First-principles data

DFT (r2SCAN) gives C(O) in ordered Mg0.5Zn0.5O (Pmc21) (ordered alloy, substitution at a 2a site surrounded by 2 magnesium and 2 zinc atoms, on average 1.98 Å away) (remark: the spin is unsure) a local moment on the C atom (charge +3, in its PAW sphere) of 0.07 μB, a local moment on the C atom (charge 0, in its PAW sphere) of 0.76 μB and a local moment on the C atom (charge -1, in its PAW sphere) of 0.38 μB.